## Ni₂PtFe₃(110) surface [P4/mmm], 5.5 Å thin film
HSEsol results
calculated band gap: 0.0 eV

## Pd₃Pt₃S₁₁Cl [C2/m], middle dopant pair
mBEEF results
remark: doubtful: it includes the strain energy of another functional's geometry
interaction energy of the pair (negative for attraction): 0.497 eV

## Al₆Ga₂Fe [P6̄2m]
MS-B86bl results
density of states within about 0.2 eV of the Fermi level: 0.275 states/eV per atom
spin polarisation near the Fermi level: 9.12 %
largest spin moment on one atom: 0.633 μB

## Mg₃Ca [P6₃/mmc]
r²SCAN+SOC results
density of states within about 0.4 eV of the Fermi level: 0.550 states/eV per atom